Computed values

At the B3LYP-D4/C-PCM with 12 explicit outer waters level, [Ni(OH)4(H2O)2]²⁻(aq) (octahedral, triplet) shows an average Ni–OH bond length of 2.082 Å, an average Ni–O distance to the coordinated water molecules of 2.227 Å, a number of H-bonds donated to outer-shell waters of 6 and a number of H-bonds accepted by the solute from the outer waters of 9.

According to B3LYP-D4/C-PCM with 12 explicit outer waters, the aqueous [Ni(OH)(H2O)5]²⁺ ion (octahedral, quartet) (remark: a ligand is largely a radical, so the oxidation state is only formal) has an average Ni–OH bond length of 1.926 Å, an average Ni–O distance to the coordinated water molecules of 2.095 Å, a mean count of donated hydrogen bonds to outer-sphere water of 11 and an average number of hydrogen bonds accepted from outer-sphere water molecules of 3.